Simulation summary

| crystal | symmetry | system | method | remark | ballistic-limit G/W (chemical potential shift Δμ = -0.2 eV) [G₀/nm] | ballistic-limit G/W (chemical potential shift Δμ = -0.1 eV) [G₀/nm] | ballistic-limit G/W (chemical potential shift Δμ = +0.1 eV) [G₀/nm] | ballistic-limit G/W (chemical potential shift Δμ = +0.2 eV) [G₀/nm] |
|---|---|---|---|---|---|---|---|---|
| cubic Mo | Im-3m, #229 | free-standing (111) slab, 1.82 nm thick,, d = 20 ML, current parallel to [1-21], T = 300 K | r²SCAN | not checked against measurements | 12.1 | 8.49 | 10.4 | 10.8 |